First-principles data

| Compound | Symmetry | System | Theory | Remark | Surface energy [J/m²] |
|---|---|---|---|---|---|
| Pb13Ir4Sr3(211) surface | Pm-3n, #223 | - | DFT (r2SCAN) | - | 0.69 |
| ScCo2Si2 | I4/mmm | (001) surface, no spin | DFT (r2SCAN) | - | 1.87 |
| InCoMn2(010) surface | Imm2, #44 | - | DFT (r2SCAN) | - | 1.38 |
| Al4FeGd(010) surface | P2_1/m, #11 | - | DFT (r2SCAN) | - | 1.56 |
| Mn2Te3O8 | C2/c | (100) surface | r2SCAN+U | - | 0.45 |
| Lu4CoGe8 | Pmm2 | (113) surface, no spin | DFT (r2SCAN) | - | 1.12 |
| half-Heusler AlLiSi(111) surface | - | - | DFT (r2SCAN) | may be polar | 1.03 |
| InIrEr(10-11) surface | P-62m, #189 | - | DFT (r2SCAN) | - | 1.34 |